Crystal  Symmetry  System  Theory  Result
RhAuCuZn  F-43m  (1 1 0)-oriented surface, 10.6 Å film  DFT-HSE06  DOS within ~0.2 eV of E<sub>F</sub> 0.209 states/eV per atom
V4GaGeC2  P-6m2  (11-20) surface, 4.4 Å film  DFT-HSE06  DOS within ~0.2 eV of E<sub>F</sub> 0.163 states/eV per atom
V<sub>2</sub>CoNi<sub>2</sub>Si<sub>4</sub>  P3m1  (11-20)-oriented surface, 3.8 Å film  BLYP  DOS within ~0.2 eV of E<sub>F</sub> 0.757 states/eV per atom; spin polarisation near the Fermi level 32.52 %; maximum site-projected spin moment 2.356 Bohr magnetons
MgPd<sub>2</sub>As  -  slab cut parallel to the (001) plane, about 8 Å thick (on the ordered crystal's own axes), with Zn for the outermost Mg  DFT-HSE06  DOS within ~0.2 eV of E<sub>F</sub> 0.360 states/eV per atom
Ti<sub>4</sub>FeZn  P4/mmm  -  DFT-HSE06  DOS within ~0.2 eV of E<sub>F</sub> 0.452 states/eV per atom
YScIrNi  F-43m  (110) surface, 11.6 Å film  DFT-HSE06  DOS within ~0.2 eV of E<sub>F</sub> 0.463 states/eV per atom
Ag<sub>5</sub>Cu<sub>4</sub>  P31m  (10-10)-oriented surface, 16.5 Å film  DFT (LDA)  DOS within ~0.2 eV of E<sub>F</sub> 0.286 states/eV per atom
Sr<sub>2</sub>Pd<sub>2</sub>Bi<sub>3</sub>  -  slab cut parallel to the (100) plane, about 11 Å thick (on the ordered crystal's own axes), with Sb for the outermost Bi  DFT-PBEsol  DOS within ~0.2 eV of E<sub>F</sub> 0.310 states/eV per atom
CuGeSiP<sub>3</sub>  -  slab cut parallel to the (010) plane, about 8 Å thick (on the ordered crystal's own axes)  DFT (LDA)  DOS within ~0.2 eV of E<sub>F</sub> 0.252 states/eV per atom
Ti<sub>4</sub>RuAg  P4/mmm  (1 1 0)-oriented surface, 4.2 Å film  DFT-HSE06  DOS within ~0.2 eV of E<sub>F</sub> 0.623 states/eV per atom
MoNi<sub>2</sub>Zn  P4/mmm  (1 1 0)-oriented surface, 9.3 Å film  r²SCAN+rVV10  DOS within ~0.2 eV of E<sub>F</sub> 0.722 states/eV per atom
FeCo6Ga3  P21/m  (010) surface, 4.0 Å film  DFT-r2SCAN  DOS within ~0.2 eV of E<sub>F</sub> 0.638 states/eV per atom; spin polarisation near the Fermi level -33.07 %; maximum site-projected spin moment 3.083 Bohr magnetons